Calculated properties

| Formula | System | Functional | Remark | Result |
|---|---|---|---|---|
| gaseous CrO2(OH)(OtBu)⁻ | doublet, anion of: (tert-butoxo)(hydroxo)dioxochromium | ωB97X-D3(BJ) | - | Cr partial atomic charge (Hirshfeld) 0.64 e; Hirshfeld charge on each terminal O atom bonded to the central Cr -0.46 e; Hirshfeld charge of the hydroxo ligand -0.33 e; Hirshfeld (stockholder) charge of the t-butoxy moiety -0.40 e; Hirshfeld spin population ρ$_{spin}$(Cr) 0.99; Hirshfeld spin density on each terminal O of the central Cr atom -0.04 |
| gaseous Cr(C6H6) | name: (benzene)chromium | ωB97X-D3(BJ) | - | Cr partial atomic charge (Hirshfeld) -0.18 e; Hirshfeld charge on the benzene ligand 0.18 e; Hirshfeld spin population ρ$_{spin}$(Cr) 5.72; Hirshfeld spin population on the benzene ligand 0.28 |
| gaseous Cr(CO)4(NCMe)⁺ | quartet, cation of: (acetonitrile)tetracarbonylchromium | ωB97X-D3(BJ) | a ground state's spin is unsure | Cr partial atomic charge (Hirshfeld) 0.34 e; sum of the C and O Hirshfeld charges in each carbonyl ligand 0.10 e; Hirshfeld charge on the acetonitrile ligand 0.27 e; Hirshfeld spin population ρ$_{spin}$(Cr) 2.66; spin population of each coordinated CO from Hirshfeld analysis 0.06; sum of Hirshfeld atomic spin populations over the CH3CN ligand 0.10 |